Relaxed structures from a DFT study of atomic O adsorbed on Ir(211) precovered with 7.3 CO per nm²

They can include metastable forms and reference structures, such as a clean host or a free molecule. Learned potentials proposed many of the starting structures, and made any amorphous part.

A slab (C8Ir72O9), relaxed in rev-vdW-DF2 with the first 36 atoms held:
89
Lattice="10.5678 0 0 -2.1136 10.3543 0 0 0 25" pbc="T T F"
Ir 9.511 0.863 6
Ir 7.397 2.589 6
Ir 5.284 4.314 6
Ir 3.17 6.04 6
Ir 1.057 7.766 6
Ir -1.057 9.492 6
Ir 3.523 0 6.788
Ir 1.409 1.726 6.788
Ir -0.705 3.451 6.788
Ir 7.75 5.177 6.788
Ir 5.636 6.903 6.788
Ir 3.523 8.629 6.788
Ir 5.988 0.863 7.575
Ir 3.875 2.589 7.575
Ir 1.761 4.314 7.575
Ir -0.352 6.04 7.575
Ir 8.102 7.766 7.575
Ir 5.988 9.492 7.575
Ir 0 0 8.363
Ir 8.454 1.726 8.363
Ir 6.341 3.451 8.363
Ir 4.227 5.177 8.363
Ir 2.114 6.903 8.363
Ir 0 8.629 8.363
Ir 2.466 0.863 9.151
Ir 0.352 2.589 9.151
Ir 8.806 4.314 9.151
Ir 6.693 6.04 9.151
Ir 4.579 7.766 9.151
Ir 2.466 9.492 9.151
Ir 7.045 0 9.938
Ir 4.932 1.726 9.938
Ir 2.818 3.451 9.938
Ir 0.705 5.177 9.938
Ir -1.409 6.903 9.938
Ir 7.045 8.629 9.938
Ir 9.518 0.86 10.703
Ir 7.381 2.58 10.702
Ir 5.27 4.308 10.713
Ir 3.165 6.025 10.714
Ir 1.041 7.744 10.71
Ir -1.055 9.488 10.704
Ir 1.394 1.706 11.527
Ir 9.856 3.437 11.489
Ir 7.742 5.171 11.48
Ir 5.622 6.883 11.519
Ir 3.512 8.615 11.476
Ir 1.403 10.347 11.482
Ir 5.99 9.485 12.235
Ir 5.993 0.876 12.273
Ir 3.869 2.576 12.311
Ir 1.759 4.3 12.312
Ir -0.359 6.052 12.307
Ir 8.09 7.766 12.273
Ir 8.43 1.733 13.073
Ir 6.355 3.456 13.08
Ir 4.215 5.16 13.058
Ir 2.095 6.916 13.073
Ir 0.017 8.625 13.076
Ir 8.44 10.322 13.062
Ir 8.797 4.304 13.768
Ir 2.497 9.5 13.766
Ir 2.448 0.793 13.986
Ir 0.287 2.551 13.986
Ir 6.671 6.003 13.986
Ir 4.488 7.692 13.968
Ir 4.978 1.718 14.592
Ir 2.847 3.473 14.607
Ir 0.693 5.197 14.595
Ir -1.414 6.941 14.59
Ir 7.032 8.675 14.586
Ir 4.952 10.338 14.574
C -0.207 2.203 15.74
C 6.437 5.404 15.726
C 3.997 7.354 15.722
C 2.246 0.27 15.751
O 6.144 9.71 15.939
C 5.486 1.692 16.392
C 3.132 3.633 16.443
C 0.737 5.445 16.445
C 9.008 7.414 16.393
O 10.064 2.004 16.836
O 6.299 5.04 16.812
O 3.69 7.133 16.812
O 0.025 10.32 16.859
O 5.796 1.722 17.505
O 8.95 7.685 17.516
O 3.317 3.761 17.577
O 0.783 5.608 17.588

A slab (C8Ir72O9), relaxed in rev-vdW-DF2 with the first 36 atoms held:
89
Lattice="10.5678 0 0 -2.1136 10.3543 0 0 0 25" pbc="T T F"
Ir 9.511 0.863 6
Ir 7.397 2.589 6
Ir 5.284 4.314 6
Ir 3.17 6.04 6
Ir 1.057 7.766 6
Ir -1.057 9.492 6
Ir 3.523 0 6.788
Ir 1.409 1.726 6.788
Ir -0.705 3.451 6.788
Ir 7.75 5.177 6.788
Ir 5.636 6.903 6.788
Ir 3.523 8.629 6.788
Ir 5.988 0.863 7.575
Ir 3.875 2.589 7.575
Ir 1.761 4.314 7.575
Ir -0.352 6.04 7.575
Ir 8.102 7.766 7.575
Ir 5.988 9.492 7.575
Ir 0 0 8.363
Ir 8.454 1.726 8.363
Ir 6.341 3.451 8.363
Ir 4.227 5.177 8.363
Ir 2.114 6.903 8.363
Ir 0 8.629 8.363
Ir 2.466 0.863 9.151
Ir 0.352 2.589 9.151
Ir 8.806 4.314 9.151
Ir 6.693 6.04 9.151
Ir 4.579 7.766 9.151
Ir 2.466 9.492 9.151
Ir 7.045 0 9.938
Ir 4.932 1.726 9.938
Ir 2.818 3.451 9.938
Ir 0.705 5.177 9.938
Ir -1.409 6.903 9.938
Ir 7.045 8.629 9.938
Ir 9.518 0.86 10.703
Ir 7.381 2.579 10.702
Ir 5.27 4.308 10.713
Ir 3.165 6.025 10.714
Ir 1.04 7.744 10.71
Ir -1.055 9.488 10.704
Ir 1.394 1.706 11.527
Ir 9.856 3.437 11.488
Ir 7.742 5.17 11.48
Ir 5.622 6.883 11.519
Ir 3.512 8.615 11.476
Ir 1.403 10.347 11.482
Ir 5.989 9.485 12.235
Ir 5.992 0.876 12.273
Ir 3.869 2.576 12.311
Ir 1.759 4.3 12.312
Ir -0.36 6.052 12.307
Ir 8.089 7.765 12.273
Ir 8.429 1.733 13.073
Ir 6.355 3.455 13.08
Ir 4.215 5.159 13.058
Ir 2.095 6.916 13.073
Ir 0.017 8.625 13.075
Ir 8.44 10.321 13.062
Ir 8.797 4.304 13.768
Ir 2.497 9.5 13.766
Ir 2.447 0.793 13.986
Ir 0.286 2.551 13.986
Ir 6.671 6.003 13.987
Ir 4.488 7.692 13.968
Ir 4.976 1.716 14.592
Ir 2.847 3.473 14.607
Ir 0.691 5.195 14.595
Ir -1.414 6.941 14.59
Ir 7.032 8.674 14.586
Ir 4.952 10.338 14.574
C -0.208 2.2 15.739
C 6.437 5.402 15.725
C 3.995 7.353 15.721
C 2.243 0.269 15.751
O 6.144 9.71 15.939
C 5.465 1.678 16.397
C 3.13 3.638 16.442
C 0.725 5.434 16.447
C 9.005 7.414 16.393
O 10.062 2 16.835
O 6.299 5.035 16.811
O 3.685 7.131 16.81
O 0.021 10.318 16.858
O 5.762 1.695 17.515
O 8.947 7.684 17.516
O 3.316 3.77 17.576
O 0.762 5.588 17.591

A slab (C8Ir72O9), relaxed in rev-vdW-DF2 with the first 36 atoms held:
89
Lattice="10.5678 0 0 -2.1136 10.3543 0 0 0 25" pbc="T T F"
Ir 9.511 0.863 6
Ir 7.397 2.589 6
Ir 5.284 4.314 6
Ir 3.17 6.04 6
Ir 1.057 7.766 6
Ir -1.057 9.492 6
Ir 3.523 0 6.788
Ir 1.409 1.726 6.788
Ir -0.705 3.451 6.788
Ir 7.75 5.177 6.788
Ir 5.636 6.903 6.788
Ir 3.523 8.629 6.788
Ir 5.988 0.863 7.575
Ir 3.875 2.589 7.575
Ir 1.761 4.314 7.575
Ir -0.352 6.04 7.575
Ir 8.102 7.766 7.575
Ir 5.988 9.492 7.575
Ir 0 0 8.363
Ir 8.454 1.726 8.363
Ir 6.341 3.451 8.363
Ir 4.227 5.177 8.363
Ir 2.114 6.903 8.363
Ir 0 8.629 8.363
Ir 2.466 0.863 9.151
Ir 0.352 2.589 9.151
Ir 8.806 4.314 9.151
Ir 6.693 6.04 9.151
Ir 4.579 7.766 9.151
Ir 2.466 9.492 9.151
Ir 7.045 0 9.938
Ir 4.932 1.726 9.938
Ir 2.818 3.451 9.938
Ir 0.705 5.177 9.938
Ir -1.409 6.903 9.938
Ir 7.045 8.629 9.938
Ir 9.512 0.859 10.698
Ir 7.38 2.587 10.704
Ir 5.277 4.309 10.715
Ir 3.159 6.019 10.715
Ir 1.043 7.752 10.709
Ir -1.054 9.482 10.702
Ir 1.404 1.708 11.495
Ir 9.851 3.439 11.488
Ir 7.743 5.164 11.513
Ir 5.619 6.889 11.513
Ir 3.513 8.613 11.474
Ir 1.398 10.35 11.487
Ir 5.992 9.487 12.238
Ir 5.992 0.871 12.273
Ir 3.88 2.576 12.31
Ir 1.758 4.312 12.305
Ir -0.376 6.047 12.315
Ir 8.093 7.758 12.274
Ir 8.454 1.712 13.067
Ir 6.338 3.449 13.06
Ir 4.215 5.166 13.057
Ir 2.089 6.921 13.072
Ir 0.009 8.625 13.077
Ir 8.444 10.337 13.076
Ir 0.346 2.566 13.774
Ir 2.487 9.501 13.768
Ir 2.42 0.807 13.992
Ir 8.802 4.242 13.991
Ir 6.653 6.026 13.973
Ir 4.483 7.705 13.963
Ir 4.967 1.705 14.597
Ir 2.822 3.457 14.6
Ir 0.724 5.188 14.595
Ir -1.41 6.959 14.599
Ir 7.04 8.688 14.586
Ir 4.947 10.343 14.577
C 8.619 3.614 15.726
C 6.286 5.514 15.718
C 3.943 7.414 15.712
C 2.073 0.38 15.758
O 6.139 9.708 15.941
C 5.412 1.647 16.411
C 3.075 3.579 16.444
C 0.774 5.488 16.437
C 9.018 7.414 16.405
O 8.535 3.225 16.809
O 6.061 5.204 16.806
O 3.598 7.235 16.799
O 1.874 0.137 16.868
O 5.681 1.647 17.536
O 8.963 7.683 17.529
O 3.232 3.682 17.584
O 0.831 5.673 17.576

A slab (C8Ir72O9), relaxed in rev-vdW-DF2 with the first 36 atoms held:
89
Lattice="10.5678 0 0 -2.1136 10.3543 0 0 0 25" pbc="T T F"
Ir 9.511 0.863 6
Ir 7.397 2.589 6
Ir 5.284 4.314 6
Ir 3.17 6.04 6
Ir 1.057 7.766 6
Ir -1.057 9.492 6
Ir 3.523 0 6.788
Ir 1.409 1.726 6.788
Ir -0.705 3.451 6.788
Ir 7.75 5.177 6.788
Ir 5.636 6.903 6.788
Ir 3.523 8.629 6.788
Ir 5.988 0.863 7.575
Ir 3.875 2.589 7.575
Ir 1.761 4.314 7.575
Ir -0.352 6.04 7.575
Ir 8.102 7.766 7.575
Ir 5.988 9.492 7.575
Ir 0 0 8.363
Ir 8.454 1.726 8.363
Ir 6.341 3.451 8.363
Ir 4.227 5.177 8.363
Ir 2.114 6.903 8.363
Ir 0 8.629 8.363
Ir 2.466 0.863 9.151
Ir 0.352 2.589 9.151
Ir 8.806 4.314 9.151
Ir 6.693 6.04 9.151
Ir 4.579 7.766 9.151
Ir 2.466 9.492 9.151
Ir 7.045 0 9.938
Ir 4.932 1.726 9.938
Ir 2.818 3.451 9.938
Ir 0.705 5.177 9.938
Ir -1.409 6.903 9.938
Ir 7.045 8.629 9.938
Ir 9.502 0.861 10.708
Ir 7.382 2.565 10.71
Ir 5.264 4.294 10.71
Ir 3.171 6.031 10.708
Ir 1.045 7.748 10.707
Ir -1.072 9.477 10.707
Ir 1.387 1.722 11.476
Ir 9.859 3.446 11.507
Ir 7.738 5.163 11.47
Ir 5.631 6.898 11.507
Ir 3.524 8.607 11.476
Ir 1.398 10.34 11.475
Ir 6.005 0.858 12.296
Ir 3.867 2.604 12.296
Ir 1.765 4.316 12.304
Ir -0.33 6.042 12.274
Ir 8.099 7.788 12.274
Ir 5.989 9.496 12.304
Ir 8.45 1.743 13.07
Ir 6.327 3.434 13.08
Ir 4.245 5.176 13.07
Ir 2.107 6.913 13.075
Ir -2.102 10.349 13.075
Ir 0.027 8.662 13.206
Ir 2.458 0.879 13.769
Ir 8.765 4.267 13.818
Ir 6.655 5.99 13.818
Ir 2.483 9.487 13.769
Ir 0.302 2.527 13.988
Ir 4.53 7.705 13.988
Ir 7.069 0.03 14.59
Ir 4.876 1.657 14.607
Ir 2.843 3.481 14.59
Ir 0.702 5.165 14.598
Ir 9.146 6.886 14.611
Ir 7.035 8.624 14.598
C -0.215 8.361 15.197
O 7.942 5.413 15.327
C 0.046 2.038 15.756
C 4.102 7.357 15.756
O 0.163 8.822 16.219
C 7.402 0.357 16.398
C 4.658 1.392 16.442
C 3.098 3.876 16.397
C 0.52 5.459 16.433
C 7.363 8.511 16.433
O -0.098 1.748 16.863
O 3.847 7.16 16.864
O 7.624 0.603 17.504
O 3.296 4.145 17.503
O 4.494 1.194 17.567
O 0.441 5.635 17.573
O 7.556 8.473 17.572

A slab (C8Ir72O9), relaxed in rev-vdW-DF2 with the first 36 atoms held:
89
Lattice="10.5678 0 0 -2.1136 10.3543 0 0 0 25" pbc="T T F"
Ir 9.511 0.863 6
Ir 7.397 2.589 6
Ir 5.284 4.314 6
Ir 3.17 6.04 6
Ir 1.057 7.766 6
Ir -1.057 9.492 6
Ir 3.523 0 6.788
Ir 1.409 1.726 6.788
Ir -0.705 3.451 6.788
Ir 7.75 5.177 6.788
Ir 5.636 6.903 6.788
Ir 3.523 8.629 6.788
Ir 5.988 0.863 7.575
Ir 3.875 2.589 7.575
Ir 1.761 4.314 7.575
Ir -0.352 6.04 7.575
Ir 8.102 7.766 7.575
Ir 5.988 9.492 7.575
Ir 0 0 8.363
Ir 8.454 1.726 8.363
Ir 6.341 3.451 8.363
Ir 4.227 5.177 8.363
Ir 2.114 6.903 8.363
Ir 0 8.629 8.363
Ir 2.466 0.863 9.151
Ir 0.352 2.589 9.151
Ir 8.806 4.314 9.151
Ir 6.693 6.04 9.151
Ir 4.579 7.766 9.151
Ir 2.466 9.492 9.151
Ir 7.045 0 9.938
Ir 4.932 1.726 9.938
Ir 2.818 3.451 9.938
Ir 0.705 5.177 9.938
Ir -1.409 6.903 9.938
Ir 7.045 8.629 9.938
Ir 9.509 0.853 10.705
Ir 7.387 2.587 10.698
Ir 5.273 4.302 10.711
Ir 3.159 6.024 10.709
Ir 1.04 7.75 10.713
Ir -1.05 9.489 10.706
Ir 1.39 1.71 11.521
Ir 9.857 3.436 11.486
Ir 7.738 5.173 11.486
Ir 5.638 6.879 11.476
Ir 3.503 8.622 11.469
Ir 1.403 10.34 11.514
Ir 5.987 9.491 12.237
Ir 5.98 0.867 12.28
Ir 3.873 2.564 12.31
Ir 1.764 4.304 12.314
Ir -0.365 6.044 12.304
Ir 8.103 7.766 12.277
Ir 8.421 1.734 13.08
Ir 6.346 3.454 13.076
Ir 4.221 5.18 13.079
Ir 2.13 6.894 13.078
Ir 0.005 8.619 13.059
Ir 8.44 10.326 13.058
Ir 4.551 7.715 13.742
Ir 8.789 4.304 13.772
Ir 2.428 0.816 13.973
Ir 0.282 2.567 13.987
Ir 6.651 6.015 13.987
Ir 2.493 9.432 13.981
Ir 4.993 1.748 14.598
Ir 2.85 3.477 14.603
Ir 0.69 5.205 14.594
Ir 9.149 6.933 14.594
Ir 7.012 8.646 14.585
Ir 4.985 10.345 14.576
C 2.071 0.381 15.738
C -0.292 2.256 15.723
C 6.29 5.528 15.738
C 2.278 8.817 15.719
O 6.13 9.656 15.954
C 5.569 1.794 16.375
C 3.113 3.598 16.446
C 0.74 5.423 16.448
C 9.02 7.397 16.4
O 1.86 0.133 16.845
O 9.916 2.094 16.808
O 6.077 5.237 16.833
O 2.169 8.437 16.804
O 5.93 1.883 17.471
O 8.978 7.673 17.522
O 3.277 3.698 17.586
O 0.781 5.564 17.594

A slab (C8Ir72O8), relaxed in rev-vdW-DF2 with the first 36 atoms held:
88
Lattice="10.5678 0 0 -2.1136 10.3543 0 0 0 25" pbc="T T F"
Ir 9.511 0.863 6
Ir 7.397 2.589 6
Ir 5.284 4.314 6
Ir 3.17 6.04 6
Ir 1.057 7.766 6
Ir -1.057 9.492 6
Ir 3.523 0 6.788
Ir 1.409 1.726 6.788
Ir -0.705 3.451 6.788
Ir 7.75 5.177 6.788
Ir 5.636 6.903 6.788
Ir 3.523 8.629 6.788
Ir 5.988 0.863 7.575
Ir 3.875 2.589 7.575
Ir 1.761 4.314 7.575
Ir -0.352 6.04 7.575
Ir 8.102 7.766 7.575
Ir 5.988 9.492 7.575
Ir 0 0 8.363
Ir 8.454 1.726 8.363
Ir 6.341 3.451 8.363
Ir 4.227 5.177 8.363
Ir 2.114 6.903 8.363
Ir 0 8.629 8.363
Ir 2.466 0.863 9.151
Ir 0.352 2.589 9.151
Ir 8.806 4.314 9.151
Ir 6.693 6.04 9.151
Ir 4.579 7.766 9.151
Ir 2.466 9.492 9.151
Ir 7.045 0 9.938
Ir 4.932 1.726 9.938
Ir 2.818 3.451 9.938
Ir 0.705 5.177 9.938
Ir -1.409 6.903 9.938
Ir 7.045 8.629 9.938
Ir 9.515 0.857 10.701
Ir 7.388 2.573 10.703
Ir 5.271 4.31 10.714
Ir 3.166 6.025 10.715
Ir 1.042 7.744 10.712
Ir -1.064 9.492 10.708
Ir 1.393 1.708 11.521
Ir 9.858 3.44 11.483
Ir 7.742 5.163 11.48
Ir 5.619 6.883 11.514
Ir 3.512 8.613 11.472
Ir 1.393 10.346 11.48
Ir 5.98 0.88 12.254
Ir 3.869 2.579 12.311
Ir 1.76 4.297 12.31
Ir -0.356 6.048 12.307
Ir 8.101 7.755 12.259
Ir 5.988 9.478 12.254
Ir 8.438 1.727 13.086
Ir 6.353 3.442 13.073
Ir 4.213 5.159 13.056
Ir 2.102 6.909 13.073
Ir 0.014 8.622 13.077
Ir 8.435 10.328 13.07
Ir 8.792 4.301 13.766
Ir 2.48 9.485 13.76
Ir 2.452 0.792 13.978
Ir 0.286 2.549 13.98
Ir 6.668 5.982 13.99
Ir 4.516 7.726 14.005
Ir 6.989 8.642 14.505
Ir 4.938 10.306 14.494
Ir 4.981 1.712 14.595
Ir 2.842 3.474 14.61
Ir 0.696 5.192 14.595
Ir 9.15 6.934 14.595
C 2.253 0.279 15.747
C -0.22 2.182 15.725
C 6.428 5.397 15.73
C 4.009 7.371 15.747
C 5.59 1.667 16.358
C 3.142 3.606 16.444
C 0.722 5.454 16.444
C 8.949 7.477 16.368
O 10.039 1.966 16.816
O 6.284 5.035 16.817
O 3.686 7.14 16.831
O 0.036 10.334 16.857
O 5.958 1.692 17.456
O 8.858 7.787 17.48
O 3.335 3.717 17.578
O 0.755 5.626 17.586
